Simulation summary

Task: estimate the r2SCAN result for HfGaAlMgO6 in R3.
Answer: ΔH_mix relative to MgGa2HfO6 (R3) and MgAl2HfO6 (R3) 4.924 meV per atom